Calculated properties

- Ba2Nb5V3O12 (#65), double counting: fixed, kelvin: 600: r²SCAN+DMFT at 600 K with a fixed double counting, paramagnetic band gap of the paramagnetic state from DMFT 0.0 eV
- BaOs2B2 (#139), double counting: fixed, kelvin: 600: r²SCAN+DMFT at 600 K with a fixed double counting, paramagnetic band gap of the paramagnetic state from DMFT 0.0 eV, DMFT mass renormalization 1.14
- Mg3VO4 (#65), double counting: following, kelvin: 600: r²SCAN+DMFT at 600 K, paramagnetic band gap of the paramagnetic state from DMFT 3.6 eV, max. long-lived local moment mz (DMFT, PM phase) 2.91 Bohr magnetons, largest single-axis instantaneous local moment from dynamical mean-field theory 2.98 Bohr magnetons
- Ruddlesden-Popper Sr3Mn2O7, double counting: following, kelvin: 600: r²SCAN+DMFT at 600 K, paramagnetic band gap of the paramagnetic state from DMFT 1.9 eV, max. long-lived local moment mz (DMFT, PM phase) 2.89 Bohr magnetons, largest single-axis instantaneous local moment from dynamical mean-field theory 3.09 Bohr magnetons